DFT results

Calculations on a neutral Hf-on-V antisite in Hf2V3Rh in R-3m (24-atom cell) with r²SCAN+SOC yield a density of states within about 0.4 eV of the Fermi level of 0.838 states/eV per atom.
Calculations on Sc8As3PSe4 in R-3m with HSE06 yield a density of states within about 0.4 eV of the Fermi level of 0.330 states/eV per atom.